DFT results

* Ag5LiBr2Cl4 [Amm2]: r²SCAN+rVV10 mean atoms-in-molecules (AIM) basin volume for Li 3.5 Å3, mean atoms-in-molecules (AIM) basin volume for Ag 20.6 Å3, mean atoms-in-molecules (AIM) basin volume for Br 29.5 Å3, mean atoms-in-molecules (AIM) basin volume for Cl 28.5 Å3
* Pt3ZnB [R-3m]: DFT-r2SCAN mean atoms-in-molecules (AIM) basin volume for Pt 17.7 Å3, mean atoms-in-molecules (AIM) basin volume for Zn 12.4 Å3, mean atoms-in-molecules (AIM) basin volume for B 5.8 Å3
* BiSn2La6Se3 [C2/m]: r²SCAN+rVV10 mean atoms-in-molecules (AIM) basin volume for La 24.6 Å3, mean atoms-in-molecules (AIM) basin volume for Sn 43.5 Å3, mean atoms-in-molecules (AIM) basin volume for Bi 44.2 Å3, mean atoms-in-molecules (AIM) basin volume for Se 35.5 Å3
* Sn4AgCu [C2/c]: DFT-r2SCAN mean atoms-in-molecules (AIM) basin volume for Cu 14.5 Å3, mean atoms-in-molecules (AIM) basin volume for Ag 23.3 Å3, mean atoms-in-molecules (AIM) basin volume for Sn 26.3 Å3